Calculations on a vanadium substitutional on copper in stannite copper cadmium tin selenide (I-42m, #121) (1 out of 8) with GAM (remark: doubtful: it includes the strain energy of another functional's geometry) yield a substitutional energy of 0.66 eV. With DFT (PBEsol), we obtain for a molybdenum substitutional on chromium (8-fold site) in CCr5Ge3 (P63/mcm, #193) (1 out of 20) a substitutional energy of 0.35 eV. With hybrid DFT (HSE06), we obtain for a nickel substitutional on ruthenium in Ga3Mg3Ru2 (P-62m, #189) (1 out of 6) a substitutional energy of 0.21 eV. With DFT (PBEsol), we obtain for a silicon substitutional on antimony (site 2 of 2) in BiLa4Sb3 (I4/mmm, #139) (1 out of 12) a substitutional energy of 1.98 eV.